When wurtzite AlN with Ca on 16.7% of the cation sites and Zr on 16.7% of the cation sites ((0001) film at -3% biaxial strain, one quasi-random Al32Ca8Zr8N48 cell) is calculated with GGA-PBEsol (remark: not checked against measurements), the static relative permittivity εr normal to c at constant strain is 10.91 and the ε∥(0) for E ∥ c at fixed strain is 12.69.
We ran r2SCAN+rVV10 on wz-AlN:Mg,Ta with 25% Mg and 12.5% Ta as percentages of all cation sites ((0001) film, εxx = εyy = -2%, single SQS cell (Al30Mg12Ta6N48)) (remark: not checked against measurements) and found that its static relative permittivity εr normal to c at constant strain is 8.66 and its ε∥(0) for E ∥ c at fixed strain is 10.53.
We ran DFT-LDA on ZnO:Se (wurtzite, 8.33% of anion sites substituted) (fully relaxed Zn48O44Se4 supercell) (remark: not checked against measurements) and found that its static relative permittivity εr normal to c at constant strain is 10.03 and its ε∥(0) for E ∥ c at fixed strain is 11.28.
When wurtzite Al0.67Sc0.33N with oxygen substituted on 6.25% of anion sites and a compensating cation-vacancy concentration of 2.08% of cation sites (zero stress, one Al31Sc16N45O3 special quasirandom structure (SQS)) is calculated with DFT-LDA, the static relative permittivity εr normal to c at constant strain is 9.59 and the ε∥(0) for E ∥ c at fixed strain is 13.41.
When wz-GaN:Be,Si with 25% Be and 25% Si as percentages of all cation sites (zero stress, one Ga24Be12Si12N48 special quasirandom structure (SQS)) is calculated with HSE (remark: not checked against measurements), the static relative permittivity εr normal to c at constant strain is 9.78 and the ε∥(0) for E ∥ c at fixed strain is 10.58.
We ran DFT-LDA on wz-AlN:Mg,Sn with 16.7% Mg and 16.7% Sn as percentages of all cation sites (zero stress, one Al32Mg8Sn8N48 special quasirandom structure (SQS)) and found that its static relative permittivity εr normal to c at constant strain is 9.09 and its ε∥(0) for E ∥ c at fixed strain is 10.71.
When wurtzite-structure AlN with 6.25% cation-site occupancy by silicon and 2.08% charge-compensating metal-site vacancies ((0001) film, εxx = εyy = -3%, single SQS cell (Al44Si3N48)) is calculated with DFT-LDA (remark: not checked against measurements), the static relative permittivity εr normal to c at constant strain is 7.90 and the ε∥(0) for E ∥ c at fixed strain is 9.21.
We ran DFT-LDA on Gd-doped wurtzite GaN with Gd on 16.7% of cation sites ((0001) film, εxx = εyy = +2%, single SQS cell (Ga40Gd8N48)) (remark: not checked against measurements) and found that its static relative permittivity εr normal to c at constant strain is 11.60 and its ε∥(0) for E ∥ c at fixed strain is 13.73.
When Sr-doped wurtzite ZnO with Sr on 25% of cation sites (zero stress, one Zn36Sr12O48 special quasirandom structure (SQS)) is calculated with GGA-PBEsol (remark: not checked against measurements), the static relative permittivity εr normal to c at constant strain is 10.26 and the ε∥(0) for E ∥ c at fixed strain is 11.83.
We ran DFT-LDA on wz-AlN:Zn,Hf with 8.33% Zn and 8.33% Hf as percentages of all cation sites ((0001) film, εxx = εyy = +2%, single SQS cell (Al40Zn4Hf4N48)) (remark: not checked against measurements) and found that its static relative permittivity εr normal to c at constant strain is 9.23 and its ε∥(0) for E ∥ c at fixed strain is 12.58.
We ran r2SCAN+rVV10 on wz-AlN:Ga,Lu with 16.7% Ga and 16.7% Lu as percentages of all cation sites (zero stress, one Al32Ga8Lu8N48 special quasirandom structure (SQS)) and found that its static relative permittivity εr normal to c at constant strain is 8.92 and its ε∥(0) for E ∥ c at fixed strain is 10.75.
When wz-GaN:Ca,Ta with 33.3% Ca and 16.7% Ta as percentages of all cation sites (zero stress, one Ga24Ca16Ta8N48 special quasirandom structure (SQS)) is calculated with r²SCAN (remark: not checked against measurements), the static relative permittivity εr normal to c at constant strain is 12.54 and the ε∥(0) for E ∥ c at fixed strain is 15.49.
When Y-doped wurtzite Al0.67Sc0.33N with Y on 8.33% of cation sites ((0001) film, εxx = εyy = +2%, single SQS cell (Al28Sc16Y4N48)) is calculated with GGA-PBEsol (remark: not checked against measurements), the static relative permittivity εr normal to c at constant strain is 10.93 and the ε∥(0) for E ∥ c at fixed strain is 17.81.
When wz-GaN:Zn,Hf with 8.33% Zn and 8.33% Hf as percentages of all cation sites (zero stress, one Ga40Zn4Hf4N48 special quasirandom structure (SQS)) is calculated with r²SCAN (remark: not checked against measurements), the static relative permittivity εr normal to c at constant strain is 10.19 and the ε∥(0) for E ∥ c at fixed strain is 12.50.
When wz-GaN:Mg,W with 6.25% Mg and 2.08% W as percentages of all cation sites (zero stress, one Ga44Mg3WN48 special quasirandom structure (SQS)) is calculated with DFT-LDA (remark: not checked against measurements), the static relative permittivity εr normal to c at constant strain is 10.17 and the ε∥(0) for E ∥ c at fixed strain is 11.52.
When Sc-doped wurtzite AlN with Sc on 16.7% of cation sites ((0001) film, εxx = εyy = +2%, single SQS cell (Al40Sc8N48)) is calculated with GGA-PBEsol (remark: not checked against measurements), the static relative permittivity εr normal to c at constant strain is 9.46 and the ε∥(0) for E ∥ c at fixed strain is 12.88.
When wurtzite AlN with Sb on 25% of the cation sites (stress-free, one quasi-random Al36Sb12N48 cell) is calculated with DFT-LDA, the static relative permittivity εr normal to c at constant strain is 21.34 and the ε∥(0) for E ∥ c at fixed strain is 20.39.
We ran r²SCAN on wurtzite GaN with Gd on 8.33% of the cation sites ((0001) film at -1% biaxial strain, one quasi-random Ga44Gd4N48 cell) (remark: not checked against measurements) and found that its static relative permittivity εr normal to c at constant strain is 10.03 and its ε∥(0) for E ∥ c at fixed strain is 11.50.
We ran r²SCAN on wz-GaN:Ca,Ge with 25% Ca and 25% Ge as percentages of all cation sites (zero stress, one Ga24Ca12Ge12N48 special quasirandom structure (SQS)) (remark: not checked against measurements) and found that its static relative permittivity εr normal to c at constant strain is 11.88 and its ε∥(0) for E ∥ c at fixed strain is 12.21.
We ran r2SCAN+rVV10 on wurtzite AlN with Gd on 8.33% of the cation sites ((0001) film at -2% biaxial strain, one quasi-random Al44Gd4N48 cell) (remark: not checked against measurements) and found that its static relative permittivity εr normal to c at constant strain is 8.33 and its ε∥(0) for E ∥ c at fixed strain is 9.88.
We ran DFT-LDA on wz-GaN:Ca,Zr with 12.5% Ca and 12.5% Zr as percentages of all cation sites (zero stress, one Ga36Ca6Zr6N48 special quasirandom structure (SQS)) (remark: not checked against measurements) and found that its static relative permittivity εr normal to c at constant strain is 11.41 and its ε∥(0) for E ∥ c at fixed strain is 13.71.
We ran r²SCAN on wurtzite AlN with B on 25% of the cation sites, with the dopants confined to every second basal plane (stress-free, Al36B12N48 cell) and found that its static relative permittivity εr normal to c at constant strain is 9.63 and its ε∥(0) for E ∥ c at fixed strain is 9.63.
When Lu-doped wurtzite Al0.83Sc0.17N with Lu on 12.5% of cation sites (zero stress, one Al34Sc8Lu6N48 special quasirandom structure (SQS)) is calculated with r²SCAN, the static relative permittivity εr normal to c at constant strain is 9.22 and the ε∥(0) for E ∥ c at fixed strain is 12.34.
When B4-type AlN with 25% of its cation sites occupied by Sc, columnar dopant ordering along the c axis (fully relaxed Al36Sc12N48 supercell) is calculated with r²SCAN, the static relative permittivity εr normal to c at constant strain is 9.14 and the ε∥(0) for E ∥ c at fixed strain is 11.80.